* clean Al(111) surface, surface Al atom (bonded to 6 Al, and to Pt of the adsorbate; 0.7 Å above the adsorbate-free surface's top heavy atom) beside the adsorbed product of the step Pt(MeCp)Me3 → Pt(MeCp)Me2* + Me*, coverage 0.91 per nm²: r2SCAN ΔSCF on r2SCAN+rVV10 geometries (remark: its lab check passed, but had no case like this; the product may have lower forms) core-level Al 2p3/2 binding energy (from the Fermi level, calibrated to one measured line) 72.67 eV, core-level Al 2p3/2 binding-energy shift (relative to the substrate's own line) 0.02 eV, initial-state part of the Al 2p3/2 shift (relative to the substrate's own line) 0.02 eV, final-state (screening) part of the Al 2p3/2 shift (relative to the substrate's own line) 0.00 eV
* hydroxylated α-Al$_{2}$O$_{3}$(1-102) (4.1 terminal OH/nm², 4.1 bridging OH/nm²), surface Al atom (bonded to 6 O; 1.7 Å below the adsorbate-free surface's top heavy atom) beside reacted HBr (split into Br (on Al) and H (on O)), coverage 0.82 per nm²: PBEsol ΔSCF on r2SCAN+rVV10 geometries (remark: its lab check passed, but had no case like this; its calibration, in a metal, may not carry over; other products may be lower) core-level Al 2p3/2 binding energy (from the vacuum level of the adsorbate-free surface, calibrated to one measured line) 78.96 eV
* bare AlN(10-10) surface, surface Al atom (bonded to 3 N, and to Cl of the adsorbate; level with the adsorbate-free surface's top heavy atom; one of 2 alike) beside reacted Si2Cl6 (split into Cl4Si2 (on Al and N) and 2 × Cl (on Al)), coverage 1.08 per nm²: HSE06 ΔSCF on r2SCAN+rVV10 geometries (remark: its lab check passed, but had no case like this; its calibration, in a metal, may not carry over; other products may be lower) core-level Al 2p3/2 binding energy (from the vacuum level of the adsorbate-free surface, calibrated to one measured line) 79.20 eV
* amorphous SiO$_{2}$ with 4.1 F atoms/nm², Al atom (bonded to 2 C and Cl, and to F of the surface) of intact adsorbed AlMe2Cl, coverage 0.69 per nm²: r2SCAN ΔSCF on r2SCAN+rVV10 geometries (remark: its lab check passed, but had no case like this; one small patch, and a learned potential made the glass; the surface is metastable, as it has a lower form; its calibration, in a metal, may not carry over; at best metastable, as a reacted form is lower) core-level Al 2p3/2 binding energy (from the vacuum level of the adsorbate-free surface, calibrated to one measured line) 79.60 eV
* Si(100)-(2×1) with one NH$_{2}$ and one H coadsorbed on each dimer in a non-alternating arrangement along the row, Al atom (bonded to 3 C, and to N of the surface) of intact adsorbed AlMe3, coverage 0.85 per nm²: HSE06 ΔSCF on r2SCAN+rVV10 geometries (remark: its lab check passed, but had no case like this; its calibration, in a metal, may not carry over) core-level Al 2p3/2 binding energy (from the vacuum level of the adsorbate-free surface, calibrated to one measured line) 76.16 eV